Calculated properties

GLLB-SC run on β-PbO finished: computed minimum direct gap minus fundamental gap from GLLB-SC = 0.24 eV